DFT results

r2SCAN meta-GGA gives a neutral Se vacancy in beta-Ga2Se3 (space group Cc) a net moment change per monovacancy (ΔM_vac) of 0.00 μB.

r2SCAN meta-GGA predicts that a neutral vacant Se site in trigonal InGaSiTeSe (space group P3m1) has a net moment change per monovacancy (ΔM_vac) of 0.00 μB.

r2SCAN meta-GGA gives a neutral vacant Fe site in orthorhombic ZrFeSi (space group Pnma) a net moment change per monovacancy (ΔM_vac) of -2.25 μB.

r2SCAN meta-GGA gives a neutral vacant Fe site in tetragonal Fe3Ni4Ga (space group I4/mmm) a net moment change per monovacancy (ΔM_vac) of -3.17 μB.

r2SCAN meta-GGA gives a neutral vacant O site in rhombohedral Ba3(AsO4)2 (tribarium diarsenate) (space group R-3m) a net moment change per monovacancy (ΔM_vac) of 0.00 μB.

r2SCAN+rVV10 gives a neutral Sb vacancy in YSb3Te6 (space group P21/m) a net moment change per monovacancy (ΔM_vac) of 0.00 μB.

HSE06 hybrid DFT predicts that a neutral vacant O site in orthorhombic BaNb2O6 (barium metaniobate) (space group C2221) has a net moment change per monovacancy (ΔM_vac) of 0.00 μB.

r2SCAN meta-GGA gives a neutral vacant O site in Tl2Ru2O7 pyrochlore a net moment change per monovacancy (ΔM_vac) of 0.00 μB.

HSE06+D3 predicts that a neutral Se vacancy in DyBiSe3 (space group R3m) (remark: 4f moments left out) has a net moment change per monovacancy (ΔM_vac) of 0.00 μB.

r2SCAN+rVV10 predicts that a neutral vacant Cu site in orthorhombic CuGeAsTe (space group Pmn21) has a net moment change per monovacancy (ΔM_vac) of 0.00 μB.

r2SCAN+rVV10 gives a neutral vacant Pd site in tetragonal CdPd3S4 (space group P42/m) a net moment change per monovacancy (ΔM_vac) of 0.00 μB.

r2SCAN meta-GGA predicts that a neutral vacant N site in orthorhombic BaGaN (space group Cmcm) has a net moment change per monovacancy (ΔM_vac) of 0.00 μB.

r2SCAN+rVV10 gives a neutral Te vacancy in NaSnSbTe3 (space group C2/m) a net moment change per monovacancy (ΔM_vac) of 0.00 μB.

r2SCAN+rVV10 gives a neutral vacant Sb site in monoclinic ScSbTe3 (space group P21/m) (remark: unsure) a net moment change per monovacancy (ΔM_vac) of 0.00 μB.

r2SCAN+U predicts that a neutral vacant O site in manganese(II) metasilicate clinopyroxene has a net moment change per monovacancy (ΔM_vac) of 0.00 μB.

r2SCAN meta-GGA predicts that a neutral vacant Cu site in monoclinic LaPtCuSn2 (space group P21/m) has a net moment change per monovacancy (ΔM_vac) of 0.00 μB.